Relaxed structures from a DFT study of Zr(CH3C(CH2)CH3)Br3 adsorbed on Al-terminated D023-ZrAl3(110)

They can include metastable forms and reference structures, such as a clean host or a free molecule. Learned potentials proposed many of the starting structures, and made any amorphous part.

A slab (Al66Br3C4H8Zr19), relaxed in rev-vdW-DF2 with the first 48 atoms held:
100
Lattice="12.1265 0 0 -0.2084 12.1247 0 0 0 27.5" pbc="T T F"
Al 6.063 0 6
Al 0.993 1.01 6
Al 8.05 2.021 6
Al 2.979 3.031 6
Al 10.036 4.042 6
Al 4.966 5.052 6
Al -0.104 6.062 6
Al 6.952 7.073 6
Al 1.882 8.083 6
Al 8.938 9.094 6
Al 3.869 10.104 6
Al 10.925 11.114 6
Al 3.529 0.505 7.417
Zr 10.662 1.439 7.417
Zr 5.437 2.602 7.417
Al 0.444 3.537 7.417
Al 7.502 4.546 7.417
Zr 2.508 5.481 7.417
Zr 9.41 6.644 7.417
Al 4.416 7.579 7.417
Al 11.474 8.588 7.417
Zr 6.481 9.523 7.417
Zr 1.256 10.685 7.417
Al 8.389 11.62 7.417
Al 6.063 0 8.834
Al 0.993 1.01 8.834
Al 8.05 2.021 8.834
Al 2.979 3.031 8.834
Al 10.036 4.042 8.834
Al 4.966 5.052 8.834
Al -0.104 6.062 8.834
Al 6.952 7.073 8.834
Al 1.882 8.083 8.834
Al 8.938 9.094 8.834
Al 3.869 10.104 8.834
Al 10.925 11.114 8.834
Zr 3.451 0.581 10.25
Al 10.584 1.516 10.25
Al 5.515 2.525 10.25
Zr 0.522 3.46 10.25
Zr 7.423 4.623 10.25
Al 2.43 5.558 10.25
Al 9.488 6.567 10.25
Zr 4.495 7.502 10.25
Zr 11.396 8.665 10.25
Al 6.403 9.599 10.25
Al 1.334 10.608 10.25
Zr 8.467 11.543 10.25
Al 12.017 6.064 11.542
Al 6.058 0.007 11.559
Al 8.052 2.023 11.579
Al 10.031 4.038 11.579
Al 1.881 8.085 11.643
Al 3.861 10.1 11.6
Al 1.014 1.015 11.71
Al 2.983 3.034 11.682
Al 4.98 5.078 11.719
Al 6.929 7.061 11.719
Al 8.93 9.09 11.675
Al 10.918 11.097 11.701
Zr 10.665 1.445 13.031
Zr 5.46 2.611 13.031
Zr 2.486 5.493 13.029
Zr 9.409 6.627 13.038
Zr 6.456 9.549 13.031
Zr 1.259 10.661 13.082
Al 3.463 0.581 13.363
Al 0.535 3.427 13.441
Al 7.429 4.624 13.435
Al 4.425 7.576 13.395
Al 11.415 8.633 13.437
Al 8.467 11.553 13.383
Al 6.089 0.038 14.193
Al 8.07 2.024 14.228
Al 10.038 4.02 14.226
Al 11.994 6.003 14.155
Al 8.89 9.065 14.448
Al 3.884 10.175 14.351
Al 3.027 3.06 14.461
Al 4.96 5.103 14.539
Al 6.904 7.085 14.542
Al 1.892 8.014 14.47
Al 0.991 0.97 14.623
Al 10.92 11.176 14.564
Zr 1.246 10.174 16.274
H 1.615 6.789 16.398
H 11.275 7.207 16.663
C 1.846 7.836 16.654
Br 3.94 10.436 16.863
Br 1.573 0.797 17.046
Br 10.712 10.777 16.991
H 2.867 7.861 17.064
C 0.751 8.409 17.502
C 11.643 7.551 17.645
H 10.819 8.101 18.123
H 11.851 6.65 18.254
H 1.651 10.128 18.617
C 1.185 9.117 18.775
H 1.968 8.563 19.325
H 0.324 9.298 19.433

A slab (Al66Br3C4H8Zr19), relaxed in rev-vdW-DF2 with the first 48 atoms held:
100
Lattice="12.1265 0 0 -0.2084 12.1247 0 0 0 27.5" pbc="T T F"
Al 6.063 0 6
Al 0.993 1.01 6
Al 8.05 2.021 6
Al 2.979 3.031 6
Al 10.036 4.042 6
Al 4.966 5.052 6
Al -0.104 6.062 6
Al 6.952 7.073 6
Al 1.882 8.083 6
Al 8.938 9.094 6
Al 3.869 10.104 6
Al 10.925 11.114 6
Al 3.529 0.505 7.417
Zr 10.662 1.439 7.417
Zr 5.437 2.602 7.417
Al 0.444 3.537 7.417
Al 7.502 4.546 7.417
Zr 2.508 5.481 7.417
Zr 9.41 6.644 7.417
Al 4.416 7.579 7.417
Al 11.474 8.588 7.417
Zr 6.481 9.523 7.417
Zr 1.256 10.685 7.417
Al 8.389 11.62 7.417
Al 6.063 0 8.834
Al 0.993 1.01 8.834
Al 8.05 2.021 8.834
Al 2.979 3.031 8.834
Al 10.036 4.042 8.834
Al 4.966 5.052 8.834
Al -0.104 6.062 8.834
Al 6.952 7.073 8.834
Al 1.882 8.083 8.834
Al 8.938 9.094 8.834
Al 3.869 10.104 8.834
Al 10.925 11.114 8.834
Zr 3.451 0.581 10.25
Al 10.584 1.516 10.25
Al 5.515 2.525 10.25
Zr 0.522 3.46 10.25
Zr 7.423 4.623 10.25
Al 2.43 5.558 10.25
Al 9.488 6.567 10.25
Zr 4.495 7.502 10.25
Zr 11.396 8.665 10.25
Al 6.403 9.599 10.25
Al 1.334 10.608 10.25
Zr 8.467 11.543 10.25
Al 6.061 0 11.613
Al 8.047 2.02 11.565
Al 10.035 4.043 11.579
Al -0.104 6.058 11.582
Al 1.89 8.068 11.555
Al 3.868 10.103 11.576
Al 1.015 1.025 11.72
Al 2.974 3.015 11.723
Al 4.981 5.061 11.729
Al 6.931 7.063 11.708
Al 8.944 9.106 11.697
Al 10.926 11.115 11.683
Zr 10.654 1.459 13.04
Zr 5.452 2.582 13.04
Zr 2.497 5.471 13.043
Zr 9.411 6.634 13.034
Zr 1.276 10.654 13.03
Zr 6.46 9.536 13.106
Al 4.476 7.477 13.336
Al 3.508 0.522 13.415
Al 0.516 3.459 13.427
Al 7.406 4.631 13.353
Al 11.405 8.646 13.397
Al 8.461 11.57 13.377
Al 8.06 2.059 14.206
Al 10.034 4.054 14.232
Al 12.01 6.048 14.226
Al 1.848 8.038 14.191
Al 3.802 10.067 14.293
Al 6.103 0.038 14.37
Al 1.025 0.999 14.534
Al 2.984 2.984 14.536
Al 10.958 11.134 14.456
Al 7.027 7.106 14.61
Al 8.974 9.068 14.555
Al 4.949 5.002 14.68
Zr 6.258 9.443 16.11
C 5.56 5.633 16.574
C 6.43 6.928 16.621
H 7.318 4.317 16.67
H 3.603 6.593 16.911
Br 3.725 9.501 16.881
Br 6.267 12.041 16.92
H 7.409 6.7 17.08
Br 8.76 9.379 17.097
H 5.801 3.529 17.159
C 6.361 4.479 17.193
C 4.25 5.819 17.349
H 3.669 4.882 17.377
H 5.957 7.616 17.379
H 6.59 4.697 18.255
H 4.463 6.109 18.399

A slab (Al66Br3C4H8Zr19), relaxed in rev-vdW-DF2 with the first 48 atoms held:
100
Lattice="12.1265 0 0 -0.2084 12.1247 0 0 0 27.5" pbc="T T F"
Al 6.063 0 6
Al 0.993 1.01 6
Al 8.05 2.021 6
Al 2.979 3.031 6
Al 10.036 4.042 6
Al 4.966 5.052 6
Al -0.104 6.062 6
Al 6.952 7.073 6
Al 1.882 8.083 6
Al 8.938 9.094 6
Al 3.869 10.104 6
Al 10.925 11.114 6
Al 3.529 0.505 7.417
Zr 10.662 1.439 7.417
Zr 5.437 2.602 7.417
Al 0.444 3.537 7.417
Al 7.502 4.546 7.417
Zr 2.508 5.481 7.417
Zr 9.41 6.644 7.417
Al 4.416 7.579 7.417
Al 11.474 8.588 7.417
Zr 6.481 9.523 7.417
Zr 1.256 10.685 7.417
Al 8.389 11.62 7.417
Al 6.063 0 8.834
Al 0.993 1.01 8.834
Al 8.05 2.021 8.834
Al 2.979 3.031 8.834
Al 10.036 4.042 8.834
Al 4.966 5.052 8.834
Al -0.104 6.062 8.834
Al 6.952 7.073 8.834
Al 1.882 8.083 8.834
Al 8.938 9.094 8.834
Al 3.869 10.104 8.834
Al 10.925 11.114 8.834
Zr 3.451 0.581 10.25
Al 10.584 1.516 10.25
Al 5.515 2.525 10.25
Zr 0.522 3.46 10.25
Zr 7.423 4.623 10.25
Al 2.43 5.558 10.25
Al 9.488 6.567 10.25
Zr 4.495 7.502 10.25
Zr 11.396 8.665 10.25
Al 6.403 9.599 10.25
Al 1.334 10.608 10.25
Zr 8.467 11.543 10.25
Al 1.875 8.08 11.55
Al 6.073 0.007 11.62
Al 8.052 2.03 11.557
Al 10.04 4.042 11.586
Al -0.103 6.056 11.583
Al 3.867 10.097 11.595
Al 0.995 1.009 11.685
Al 2.982 3.025 11.694
Al 4.983 5.059 11.709
Al 6.938 7.059 11.72
Al 8.94 9.098 11.707
Al 10.913 11.089 11.733
Zr 10.685 1.435 13.029
Zr 5.458 2.601 13.043
Zr 9.427 6.629 13.043
Zr 6.466 9.533 13.04
Zr 1.277 10.678 13.013
Zr 2.514 5.459 13.053
Al 3.51 0.532 13.206
Al 0.532 3.44 13.437
Al 7.447 4.61 13.411
Al 4.478 7.509 13.406
Al 11.392 8.694 13.453
Al 8.478 11.547 13.453
Al 8.091 2.03 14.192
Al 10.057 4.022 14.234
Al -0.099 6.051 14.23
Al 1.853 8.062 14.177
Al 3.872 10.051 14.302
Al 5.864 12.106 14.381
Al 4.995 5.067 14.523
Al 6.945 7.07 14.531
Al 8.918 9.081 14.512
Al 0.933 0.951 14.623
Al 3 3.049 14.61
Al 10.92 11.121 14.748
Zr 3.269 0.404 16.022
C 0.799 0.397 16.707
C 11.501 11.555 16.706
H 0.491 9.659 16.808
Br 5.935 0.513 16.859
Br 3.34 9.992 16.886
H 10.25 1.048 16.974
H 0.488 1.388 17.085
Br 3.112 2.824 17.191
C 10.532 0.087 17.436
H 10.949 9.567 17.413
C 11.842 10.212 17.358
H 9.43 11.564 17.424
H 1.525 0.038 17.487
H 0.085 10.359 18.394
H 10.786 0.285 18.495

A slab (Al66Br3C4H8Zr19), relaxed in rev-vdW-DF2 with the first 48 atoms held:
100
Lattice="12.1265 0 0 -0.2084 12.1247 0 0 0 27.5" pbc="T T F"
Al 6.063 0 6
Al 0.993 1.01 6
Al 8.05 2.021 6
Al 2.979 3.031 6
Al 10.036 4.042 6
Al 4.966 5.052 6
Al -0.104 6.062 6
Al 6.952 7.073 6
Al 1.882 8.083 6
Al 8.938 9.094 6
Al 3.869 10.104 6
Al 10.925 11.114 6
Al 3.529 0.505 7.417
Zr 10.662 1.439 7.417
Zr 5.437 2.602 7.417
Al 0.444 3.537 7.417
Al 7.502 4.546 7.417
Zr 2.508 5.481 7.417
Zr 9.41 6.644 7.417
Al 4.416 7.579 7.417
Al 11.474 8.588 7.417
Zr 6.481 9.523 7.417
Zr 1.256 10.685 7.417
Al 8.389 11.62 7.417
Al 6.063 0 8.834
Al 0.993 1.01 8.834
Al 8.05 2.021 8.834
Al 2.979 3.031 8.834
Al 10.036 4.042 8.834
Al 4.966 5.052 8.834
Al -0.104 6.062 8.834
Al 6.952 7.073 8.834
Al 1.882 8.083 8.834
Al 8.938 9.094 8.834
Al 3.869 10.104 8.834
Al 10.925 11.114 8.834
Zr 3.451 0.581 10.25
Al 10.584 1.516 10.25
Al 5.515 2.525 10.25
Zr 0.522 3.46 10.25
Zr 7.423 4.623 10.25
Al 2.43 5.558 10.25
Al 9.488 6.567 10.25
Zr 4.495 7.502 10.25
Zr 11.396 8.665 10.25
Al 6.403 9.599 10.25
Al 1.334 10.608 10.25
Zr 8.467 11.543 10.25
Al 8.041 2.005 11.607
Al 10.039 4.046 11.617
Al -0.1 6.071 11.556
Al 1.886 8.085 11.584
Al 3.871 10.102 11.587
Al 5.849 12.121 11.557
Al 1.004 1.026 11.714
Al 2.981 3.02 11.691
Al 4.979 5.058 11.718
Al 6.958 7.067 11.693
Al 8.956 9.11 11.703
Al 10.916 11.105 11.712
Zr 10.649 1.452 13.027
Zr 2.517 5.475 13.04
Zr 9.442 6.659 13.011
Zr 1.273 10.674 13.04
Zr 5.444 2.593 13.068
Zr 6.488 9.498 13.05
Al 7.47 4.605 13.327
Al 3.466 0.553 13.403
Al 0.475 3.491 13.399
Al 11.426 8.662 13.404
Al 8.448 11.558 13.373
Al 4.527 7.464 13.461
Al -0.078 6.087 14.19
Al 1.907 8.077 14.232
Al 3.877 10.076 14.236
Al 5.837 12.092 14.192
Al 8.073 1.976 14.347
Al 10.048 4.038 14.385
Al 0.979 1.016 14.513
Al 2.929 2.996 14.458
Al 8.984 9.115 14.507
Al 10.91 11.124 14.523
Al 7.016 7.095 14.636
Al 4.872 5.01 14.721
Zr 7.112 4.312 16.265
H 3.763 4.613 16.665
Br 7.867 1.66 16.823
H 4.199 2.159 16.837
Br 9.912 4.497 16.841
C 4.811 4.863 16.909
Br 7.328 6.987 17.1
H 4.829 5.849 17.394
C 5.466 3.734 17.626
C 4.659 2.466 17.792
H 5.285 1.629 18.133
H 3.844 2.607 18.528
H 7.36 4.503 18.551
C 6.339 4.102 18.813
H 6.548 3.216 19.427
H 5.908 4.904 19.437

A slab (Al66Br3C4H8Zr19), relaxed in rev-vdW-DF2 with the first 48 atoms held:
100
Lattice="12.1265 0 0 -0.2084 12.1247 0 0 0 27.5" pbc="T T F"
Al 6.063 0 6
Al 0.993 1.01 6
Al 8.05 2.021 6
Al 2.979 3.031 6
Al 10.036 4.042 6
Al 4.966 5.052 6
Al -0.104 6.062 6
Al 6.952 7.073 6
Al 1.882 8.083 6
Al 8.938 9.094 6
Al 3.869 10.104 6
Al 10.925 11.114 6
Al 3.529 0.505 7.417
Zr 10.662 1.439 7.417
Zr 5.437 2.602 7.417
Al 0.444 3.537 7.417
Al 7.502 4.546 7.417
Zr 2.508 5.481 7.417
Zr 9.41 6.644 7.417
Al 4.416 7.579 7.417
Al 11.474 8.588 7.417
Zr 6.481 9.523 7.417
Zr 1.256 10.685 7.417
Al 8.389 11.62 7.417
Al 6.063 0 8.834
Al 0.993 1.01 8.834
Al 8.05 2.021 8.834
Al 2.979 3.031 8.834
Al 10.036 4.042 8.834
Al 4.966 5.052 8.834
Al -0.104 6.062 8.834
Al 6.952 7.073 8.834
Al 1.882 8.083 8.834
Al 8.938 9.094 8.834
Al 3.869 10.104 8.834
Al 10.925 11.114 8.834
Zr 3.451 0.581 10.25
Al 10.584 1.516 10.25
Al 5.515 2.525 10.25
Zr 0.522 3.46 10.25
Zr 7.423 4.623 10.25
Al 2.43 5.558 10.25
Al 9.488 6.567 10.25
Zr 4.495 7.502 10.25
Zr 11.396 8.665 10.25
Al 6.403 9.599 10.25
Al 1.334 10.608 10.25
Zr 8.467 11.543 10.25
Al 8.052 2.022 11.598
Al 10.035 4.034 11.614
Al -0.098 6.056 11.561
Al 1.884 8.087 11.581
Al 3.865 10.1 11.58
Al 5.856 12.117 11.554
Al 0.993 1.025 11.698
Al 2.981 3.035 11.676
Al 4.99 5.067 11.716
Al 6.939 7.046 11.723
Al 8.933 9.078 11.674
Al 10.898 11.1 11.731
Zr 5.454 2.582 13.023
Zr 2.515 5.506 13.029
Zr 9.44 6.612 13.039
Zr 6.46 9.523 13.036
Zr 1.259 10.684 13.034
Zr 10.636 1.443 13.087
Al 0.511 3.484 13.349
Al 3.441 0.581 13.41
Al 7.498 4.558 13.408
Al 4.493 7.509 13.43
Al 11.399 8.679 13.412
Al 8.467 11.529 13.454
Al -0.066 6.092 14.198
Al 1.884 8.102 14.23
Al 3.847 10.107 14.229
Al 5.821 12.099 14.186
Al 7.999 1.993 14.345
Al 3.008 3.073 14.443
Al 10.109 4.049 14.395
Al 8.897 9.021 14.433
Al 5.013 5.047 14.533
Al 6.957 7.025 14.541
Al 0.986 1.01 14.562
Al 11.022 11.124 14.696
Zr 10.39 1.256 16.306
H 10.518 9.974 16.639
H 8.041 10.454 16.711
Br 7.757 1.944 16.837
C 10.757 11.036 16.833
Br 10.559 3.996 16.885
Br 0.98 1.493 17.015
H 11.741 11.067 17.325
C 9.615 11.675 17.579
C 8.359 10.845 17.694
H 7.519 11.436 18.09
H 8.51 9.976 18.362
H 10.726 1.283 18.666
C 10.204 0.304 18.844
H 9.311 0.552 19.433
H 10.715 11.87 19.471
